Computed values

Within transition-state theory on RPBE//r2SCAN+rVV10, the etch step (*Si)2(*SiH)Si(OH) + H2O(g) → (*Si)2Si(OH)2 + *SiH2 (H2O breaking the Si-Si dimer bond) on Si(100)-(2×1) passivated with one H per dimer atom (two per dimer) (1.18 nm² surface cell) (remark: r2SCAN+rVV10 missed its lab check on barriers) is found to have a log10 of the rate per vacant site in s⁻¹ for barrier crossing from the gas phase, 1 Torr and 25 °C of -22.2, a log10 of the rate per vacant site in s⁻¹ for barrier crossing from the gas phase, 1 Torr and 250 °C of -11.7 and a log10 of the rate per vacant site in s⁻¹ for barrier crossing from the gas phase, 1 Torr and 600 °C of -6.0. Within transition-state theory on HSE06-D3(BJ)//r2SCAN+rVV10, the etch step (*O)3SiF + H2S(g) → (*O)2SiF(SH) + *OH (H2S breaking the Si-O back bond) on a-SiO2 surface with OH coverage of 4.1 nm⁻² (fourfold-coordinated Si, initially 1.58 Å from F and 1.60/1.61/1.63 Å from its O neighbors, 1.63 Å bond dissociates, 1.45 nm² simulation cell) (remark: r2SCAN+rVV10 missed its lab check on barriers; one patch of a glass that a learned potential made; one site of one small amorphous model; the reference surface relaxed to a lower form; the surface is metastable, as it has a lower form) is found to have a base-10 logarithm of the reaction rate in s⁻¹ per unoccupied site, starting from the gaseous reactant at 1 Torr and 25 °C of -23.6, a base-10 logarithm of the reaction rate in s⁻¹ per unoccupied site, starting from the gaseous reactant at 1 Torr and 250 °C of -12.7, a base-10 logarithm of the reaction rate in s⁻¹ per unoccupied site, starting from the gaseous reactant at 1 Torr and 600 °C of -6.7, a log₁₀ of the surface reaction rate constant k (s⁻¹) from the adsorbed state at 25 °C of -20.6, a log₁₀ of the surface reaction rate constant k (s⁻¹) from the adsorbed state at 250 °C of -6.8 and a log₁₀ of the surface reaction rate constant k (s⁻¹) from the adsorbed state at 600 °C of 0.6.